First-principles data

the gas-phase abstraction Cu(acac)2 + Cl → Cu(CH3C(O)CHC(CH2)O)(acac) + HCl, acac: acetylacetonate
functional: ωB97X-D3(BJ)
reaction entropy at 298 K and 1 bar: 27.5 J/(mol K)
zero-point contribution to the reaction enthalpy: -16.9 kJ/mol

the gas-phase oxidative addition Rh(MeCp) + CH3OH → RhH(CH3O)(MeCp)
functional: ωB97X-D3(BJ)
reaction entropy at 298 K and 1 bar: -173.8 J/(mol K)
zero-point contribution to the reaction enthalpy: -0.2 kJ/mol